Simulation summary

[r2SCAN on r2SCAN+rVV10 geometries] W(110) (clean surface), surface W atom (bonded to H and 10 W, and to S of the adsorbate; 0.1 Å above the adsorbate-free surface's top heavy atom) beside reacted HexSH (split into C6H13S (on W) and H (on W)), adsorbed at an areal density of 0.88/nm² (remark: other products may be lower): Bader atomic charge q(W) in the electronic ground state = 0.31 e, Bader atomic charge q(W) in the core-hole final state, hole charge counted = -0.26 e